reaction Ir(C2H4)2(Cp)* + O* → Ir(C2H4)2* + cyclo[CH(O)CHCHCHCH]* on Ir(211) | optB88-vdW//rev-vdW-DF2 (remark: the same calculation in rev-vdW-DF2 missed its lab check; an adsorbate's ring lies on the surface, and has nearly left its metal; the barrier may be far too high, as the path may not begin at the reactant's lowest pose; only an estimate, as no saddle converged) | ΔE‡ from the separately adsorbed reactants 2.29 eV